r2SCAN+rVV10 gives the reaction Ru(tmm)(CO)3 → Ru(tmm)(CO)2* + CO* (Ru(tmm)(CO)3 = tricarbonyl(trimethylenemethane)ruthenium) at a full inhibitor layer of hexafluoroacetylacetone (enol) (bound by Hhfac → C5HO2F6* + ½ H2; 2.7 per nm²), less one molecule per cell, on bare Cu(111) (1.48 nm² cell) (remark: the inhibitors move aside, over an unknown barrier) a q_B(reacting Cu, TS) from Bader charge analysis of 0.15 e, a q_B(reacting Ru, TS) from Bader charge analysis of 0.61 e and a q_B(reacting C, TS) from Bader charge analysis of 0.83 e.